DFT results

YTiB₄ [Pmma, no. 51], (2+2) SL
functional: PBEsol+DMFT
largest screened d-shell local moment in the paramagnetic phase: 0.014 μ_B
maximum instantaneous local moment of a d shell: 1.544 μ_B
mass enhancement factor: 1.050

ScZn2 [Imma], on the lattice of TmZn2
functional: HSE06
computed bandgap energy: 0.00 eV

NaIn₃P₂Te₂ [P-4m2, no. 115], -3% (001) biaxial strain, out-of-plane dimension fixed
functional: HSE06
lowest zone-center optical phonon frequency (negative if imaginary): 14.49 cm-1

W₂TaMo₃ [P4mm, no. 99]
functional: r²SCAN
room-temperature resistivity: 5.3 uOhm cm

stannite Cu2HgSiTe4 [I-42m]
functional: HSE06
computed bandgap energy: 0.87 eV

Ga2BP3 [P3m1], -0.75% biaxial strain in the (0001) plane
functional: MS2
E_strain: 1.437 meV atom⁻¹
mean in-plane stress (negative in compression): -1.693 GPa

Mn₂CrSn [F-43m, no. 216]
functional: PBEsol+DMFT
largest screened d-shell local moment in the paramagnetic phase: 3.950 μ_B
maximum instantaneous local moment of a d shell: 4.102 μ_B

AgIn2Sn [P4mm]
functional: LDA
density of states N(E) averaged over approximately E_F ± 0.2 eV: 0.415 states/eV per atom